DFT results

crystal	case	functional	remark	free-surface segregation energy from a substitutional site in bulk Ru (negative if bound) (solute left where the cleavage finds it) [eV]
Mg impurity at the (112̄2) symmetric tilt boundary with [11̄00] tilt axis in hexagonal close-packed Ru	areal solute density 1/0.95 nm⁻²	r2SCAN meta-GGA	not checked against measurements; the host has moments that may be an artifact	-1.95